DFT results

Crystal; Symmetry; Method; Theoretical density [g/cm^3]; avg. NN distance rNN [Å]; Cell parameter a [Å]; Average distance from Bi to its 12 nearest neighbors [Å]; Average distance from Sb to its 12 nearest neighbors [Å]
cubic Nb12Bi3Sb; Fm-3; r2SCAN meta-GGA; 10.20; 2.732; 10.67; 2.991; 2.953